{"compound": "the aqueous conversion of [Zr(C3H6NO3)(OH)3(H2O)] (distorted octahedral, singlet, ligand bound by 1 amine N and 1 carboxyl O, protonated at alcohol O) to [Zr(C3H6NO3)(OH)3(H2O)2] (octahedral, singlet, ligand bound by 1 carboxyl O, protonated at alcohol O)", "system": "balanced by liquid water; ligand, in any protonation state: L-serinate", "method": "PBE0-D3(BJ)/SMD//B3LYP-D4 with no outer waters", "remark": "not checked against measurements", "ΔG°(25 °C) [kJ mol⁻¹]": 16.2}
{"compound": "SiI3N(CH3)2* dissociation to SiI2N(CH3)2* and I* on Mo/Si-terminated t-MoSi2(110)", "method": "optB88-vdW//rev-vdW-DF2", "remark": "the same calculation in rev-vdW-DF2 missed its lab check; only an estimate, as no saddle converged; further bonds break past the saddle", "activation energy (E_a) relative to the adsorbed reactant state [eV]": 0.10, "apparent activation barrier, referenced to the gas-phase reactant [eV]": -2.81}
{"compound": "Si(NH2)3-NH2 + H3O⁺ acid hydrolysis reaction in water (Si–N cleavage, silicon nitride cluster model)", "system": "1 further explicit water, etchant at 1 mol/L, associative path", "method": "DLPNO-CCSD(T)/CBS//B3LYP-D4 plus ωB97M-V/SMD solvation", "remark": "this method missed its lab check; with so few waters the separated reactants lie too high, so the etchant seems too reactive", "complexation free energy at 25 °C (reactant complex minus separated reactants) [kJ mol⁻¹]": -51.0, "free energy of the Si–O bond-forming transition state TS1 relative to the isolated reactants at 25 °C [kJ mol⁻¹]": -25.9, "free-energy difference at 25 °C (first intermediate, an adduct, minus separated reactants) [kJ mol⁻¹]": -33.3, "Gibbs free energy of TS2 (2 H transfers) relative to the separated reactants at 25 °C [kJ mol⁻¹]": -15.1, "relative free energy at 25 °C of the adduct formed as the second intermediate, with the sum of the isolated reactants set to zero [kJ mol⁻¹]": -118.3, "ΔG(separated reactants → Si-N cleavage TS3) at 25 °C [kJ mol⁻¹]": -80.6}
{"compound": "amorphous mixed oxide of indium, gallium and zinc in the atomic proportions 1:1:4", "system": "O atom (bonded to 2 In and 2 Zn; 2.57 Å from the defect) at interstitial H (charge -1; as H on metal; nearest metals Zn at 1.9 Å, In at 1.9 Å, Zn at 2.2 Å, Zn at 2.5 Å and Zn at 3.2 Å)", "method": "LAK on r²SCAN geometries", "remark": "such values missed their lab check; a learned potential made the glass; usually not the lowest form at this charge; includes a lasting rearrangement of the glass; the sign means little, as η is near 1", "¹⁷O quadrupolar coupling constant C_Q [MHz]": 1.65}
{"compound": "polar Pca2₁ phase of HfO2 with 3.12 cat.% Ba and 6.25 cat.% Ta", "system": "mechanically free, single Hf29Ta2BaO64 SQS, monodomain, long axis as 1, polarization as 3, sign of P taken from the fluorite reference", "method": "r²SCAN+rVV10", "remark": "not checked against measurements", "piezoelectric tensor component d33 [pm/V]": -2.4, "piezoelectric tensor component d31 [pm/V]": -3.5, "piezoelectric tensor component d32 [pm/V]": -1.7, "piezoelectric tensor component d15 [pm/V]": -2.3, "piezoelectric tensor component d24 [pm/V]": 7.9, "film piezoelectric modulus d33,f under substrate clamping, along c [pm/V]": -4.02}
{"compound": "water-induced Si–Si bond scission in the Si(SiH3)F2-SiH3 cluster model of silicon in aqueous solution", "system": "1 further explicit water, in pure water, direct path with no adduct", "method": "ωB97M-V/SMD//B3LYP-D4", "remark": "this method missed its lab check; the change with temperature is unreliable", "maximum Gibbs energy rise from the reactants or any minimum to a later transition state at 80 °C [kJ mol⁻¹]": 114.9, "common logarithm of the transition-state theory (TST) rate per bond per second in pure water at 80 °C": -4.1, "maximum Gibbs energy rise from the reactants or any minimum to a later transition state at 160 °C [kJ mol⁻¹]": 126.3, "common logarithm of the transition-state theory (TST) rate per bond per second in pure water at 160 °C": -2.3}
{"compound": "beta-Si3N4", "space_group": "P63/m", "system": "Se on N's site, charge -2, spin 1/2, on the N site with 3 Si at a mean 1.74 Å, about C1 symmetry, nucleus: Si with 3 N at 1.78 to 1.81 Å and 1 Se at 2.33 Å, with the most spin", "method": "HSE06", "remark": "this charge is never the stable one", "spin-up minus spin-down electron count in the atom's Voronoi cell [electrons]": 0.348, "atomic s spin population ρ_s (PAW sphere) [electrons]": 0.049, "p contribution to the site's PAW-sphere spin magnetisation [electrons]": 0.094, "integrated d spin density inside the atomic PAW sphere [electrons]": 0.019}
{"compound": "monoclinic (P21/c) Hf0.25Zr0.75O2 with Ti on 3.12% of the cation sites", "system": "stress-free, one quasi-random Zr24Hf7TiO64 cell", "method": "r²SCAN+rVV10", "remark": "not checked against measurements", "shortest pseudocubic lattice parameter [Å]": 5.110, "intermediate edge length of the pseudocubic cell [Å]": 5.211, "longest edge of the pseudocubic cell [Å]": 5.278}
{"compound": "dissociation step Mo(NH3)(CO)4(ad) → Mo(CO)4(ad) + NH3(ad) on β-Mo2N(001) with mixed Mo/N termination", "method": "r²SCAN+rVV10//rev-vdW-DF2", "remark": "the same calculation in rev-vdW-DF2 missed its lab check; only an estimate, as no saddle converged", "activation energy (E_a) relative to the adsorbed reactant state [eV]": 0.58}
{"compound": "diamond(100)-(2×1), with one H on each dimer atom, after replacing 15.8 H per nm² by Br", "system": "surface unit cell of 1.01 nm²", "method": "RPBE//r²SCAN+rVV10", "remark": "a rebuilt layer, which a real surface needn't reach; r2SCAN+rVV10 missed its lab check on level shifts", "vacuum potential energy step change from the unmodified surface, relative to the deep-slab potential [eV]": 2.02}
{"compound": "amorphous mixed oxide of indium, gallium and zinc in the atomic proportions 1:2:1", "system": "In atom (bonded to 6 O at 2.09 to 2.27 Å), defect-free quenched configuration #8", "method": "LAK on r²SCAN geometries", "remark": "such values missed their lab check, which had only other elements; a learned potential made the glass", "indium-115 quadrupolar coupling C_Q [MHz]": 140}
{"compound": "gas-phase reaction between YCl3 and SiCl3 yielding YCl2 and SiCl4 by abstraction", "method": "ωB97M-V//ωB97X-D3(BJ)", "remark": "this method missed its lab check on transition metals' reaction enthalpies", "enthalpy change of the reaction at 298 K [kJ mol⁻¹]": 52.5, "ΔG_rxn (100 °C, 1 bar) [kJ mol⁻¹]": 59.3, "ΔG_rxn (200 °C, 1 bar) [kJ mol⁻¹]": 60.6, "ΔG_rxn (300 °C, 1 bar) [kJ mol⁻¹]": 61.9, "ΔG_rxn (400 °C, 1 bar) [kJ mol⁻¹]": 63.0}
{"compound": "a single Pt adatom on Ti(0001) under 1.5% of biaxial tension", "method": "GGA-PBEsol", "remark": "the same calculation in r2SCAN+rVV10 missed its lab check on metal adatoms", "ΔE_ads from the free atom (negative = exothermic) [eV]": -7.900}
{"compound": "iridium", "space_group": "Fm-3m", "system": "(111) cleavage with Nb replacing Ir atoms at the fracture plane, 3.91 Nb atoms/nm² (1 per 4 primitive surface cells), charge-neutral supercell, cleaved between atomic layers 2.22 Å apart", "method": "r²SCAN", "rigid decohesion energy at an opening of 0.25 Å [J m-2]": 0.557, "rigid decohesion energy at an opening of 0.45 Å [J m-2]": 1.376, "rigid decohesion energy at an opening of 0.65 Å [J m-2]": 2.212, "rigid decohesion energy at an opening of 0.9 Å [J m-2]": 3.112, "rigid decohesion energy at an opening of 1.4 Å [J m-2]": 4.301, "rigid decohesion energy at an opening of 2.2 Å [J m-2]": 5.057}
{"compound": "the reaction Ti(CH3)2Cp2* + H* → Ti(CH3)Cp2* + CH4* on Si-terminated C49-TiSi2(021) (axes a < c < b)", "method": "r²SCAN+rVV10//rev-vdW-DF2", "remark": "the same calculation in rev-vdW-DF2 missed its lab check; the saddle is only one stage's, and another may be higher; the barrier may be far too high, as the path may not begin at the reactant's lowest pose; DFT didn't follow the whole path", "activation barrier from reactants adsorbed at infinite separation [eV]": 1.56}
{"compound": "surface reaction RhH(PF3)4(ads) → RhH(PF3)3(ads) + PF3(ads) on CO-covered Rh(111) (5.7 CO per nm²)", "system": "1.57 nm² surface supercell", "method": "RPBE//rev-vdW-DF2", "remark": "the reactant is unbound in this method, so this means little", "activation energy (E_a) relative to the adsorbed reactant state [eV]": 0.06}
{"compound": "α-cristobalite SiO2(101) with 4.9 single silanols per nm²", "system": "band of the torsion of OH bonded to Si (one mode per cell) at the reacting site after the step Hf-O-H* + HfCl4 → Hf-O-HfCl3* + HCl (earlier: HfCl4 binds at O-H and loses Cl as HCl, then H2O replaces the grafted group's Cl with OH, releasing HCl (three times)), 1.6 nm² cell", "method": "rev-vdW-DF2", "remark": "such values missed their lab check in r2SCAN+rVV10; the product may have lower forms; less sure, as it couples to atoms that were held", "wave number (harmonic) [cm^-1]": 498}
{"compound": "tungsten disilicide", "space_group": "I4/mmm", "system": "vacancy-assisted Sb migration, substitutional on the Si site, paired with V_Si", "method": "optB86b-vdW on r²SCAN geometries", "remark": "not checked against measurements; activation energies built on it missed their lab check", "migration energy in the (001) plane [eV]": 0.98, "E_m (3D), upper bound [eV]": 1.69, "highest transition-state energy among the impurity hops, referenced to the ground-state impurity–vacancy complex [eV]": 0.87}
{"compound": "hafnium disilicide", "space_group": "Cmcm", "method": "r²SCAN", "remark": "not checked against measurements", "bulk ballistic G/A along [100] (T = 300 K) [×10¹⁵ S/m²]": 0.365}
{"compound": "amorphous mixed oxide of indium, gallium and zinc in the atomic proportions 3:2:1", "system": "In atom (bonded to 6 O; 3.61 Å from the defect) at interstitial H (charge -1; as a hydroxyl; nearest metals Ga at 2.4 Å, In at 2.7 Å, Ga at 2.8 Å, Ga at 3.0 Å and Ga at 3.0 Å)", "method": "r²SCAN", "remark": "not checked against measurements; a learned potential made the glass; metals trap two of the electrons, and in HSE06 such forms are almost never as stable as charge +1; without the cell's charged background, about 0.2 eV higher per unit of positive charge; with the core hole its sign may differ", "In 1s binding energy shift in the initial-state approximation, relative to the In mean in the pristine film [eV]": -0.04, "In 1s binding energy shift without final-state effects, relative to the same atom in the absence of the defect [eV]": -0.10}
{"compound": "one iridium atom replacing aluminum in the uppermost plane of the aluminum-terminated (001) face of theta-CuAl2", "system": "optimized geometry has Ir off its nominal site", "method": "BEEF-vdW on rescaled rev-vdW-DF2 geometries", "remark": "the same calculation in rev-vdW-DF2 missed its lab check on pure metals; run without spin, though it may be magnetic", "ΔE_sub (Ir from Ir(s), Al to Al(s)) [eV]": -0.72, "segregation energy relative to the equivalent site 4.7 Å below the surface (negative if this site is favored) [eV]": -0.08}
{"compound": "hexagonal lanthanum oxide", "space_group": "P-3m1", "system": "Si_La-Hf_La, charge +2, at a 4-fold site of O, C1 but nearly Cs symmetry, local vibrational mode: the highest of 4 found about its light atoms, mainly a stretch of O-Si", "method": "PBEsol at r²SCAN's lattice", "remark": "its lab check passed, but had no case like this", "wave number within the harmonic approximation [cm^-1]": 853}
{"compound": "monoclinic gallium oxide", "system": "Zn_Ga-Si_Ga, charge +1, at a 4-fold site of Ga, C1 symmetry, local vibrational mode: the 4th highest of 4, mostly of atoms other than the defect's Si", "method": "r²SCAN", "remark": "its lab check passed, but had no case like this; may lie within the host's longitudinal optical band", "harmonic vibrational frequency shift on substituting ³⁰Si for the defect's ²⁸Si [cm^-1]": -2.1}
{"compound": "free monolayer of h-BN", "system": "one impact of a neutral 35 eV Ar atom, incident along the normal, on a line that passes 0.71 Å from B at the top and 0.73 Å from N at the top, slab at 0 K, depths below the host's highest atom, negative above it", "method": "r²SCAN molecular dynamics", "remark": "one trajectory, not a mean", "projectile nearest-neighbour distance after 1 fs [Å]": 3.49, "projectile nearest-neighbour distance after 6 fs [Å]": 2.86, "projectile nearest-neighbour distance after 11 fs [Å]": 2.24, "projectile nearest-neighbour distance after 16.4 fs [Å]": 1.68, "projectile nearest-neighbour distance after 21.9 fs [Å]": 1.39, "projectile nearest-neighbour distance after 25.6 fs [Å]": 1.51}